Calculated properties

melt-quenched amorphous InGaZnO4 (quench rate 3 K/ps), O atom (bonded to 1 In and 2 Ga; 3.16 Å from the defect) at an O vacancy (charge 0; the missing O was bonded to 2 Ga and 2 Zn; nearest metals Ga at 1.5 Å, Zn at 1.8 Å, Zn at 1.9 Å, Ga at 2.4 Å and Zn at 3.5 Å) by r2SCAN (remark: such values missed their lab check; a learned potential made the glass; the sign means little, as η is near 1) -> ¹⁷O quadrupolar coupling constant C_Q 4.60 MHz, asymmetry parameter of the nuclear quadrupole interaction 0.99